Calculated properties

[HSE06] Ag2In2SiS6 (Cc), (010) surface, ending in S (out of SiS4) over SiS3 (out of SiS4) and Ag, from the bulk band edges: E_vac − E_CBM = 4.75 eV
[r2SCAN] O7 Ru1 Sr3 Ti1 (I4mm), (103) slab, O-terminated, with TiO beneath: work function = 4.57 eV
[r2SCAN] Na2 O1 Sb2 Ti2 (I4/mmm), (103) slab, TiO-terminated, with Sb beneath: work function = 3.17 eV
[r2SCAN] N8 Nb1 Ti7 (Fm-3m), (110) slab, terminated by a half layer of Ti4N4, with Ti3NbN4 beneath: vertical relaxation of surface nitrogen (negative towards the centre of the slab) = -0.12 Å, vertical relaxation of surface titanium (negative towards the centre of the slab) = -0.25 Å